Computed values

| Compound | Case | Method | Remark | Hirshfeld atomic spin moment, Na [μB] | Total magnetic moment [μB] |
|---|---|---|---|---|---|
| one Na atom on free-standing monolayer graphene with a V2 defect singly H-terminated at all 4 rim sites | at its adsorption site | r2SCAN+rVV10 | the spin state depends on the k-mesh | 0.01 | 0.94 |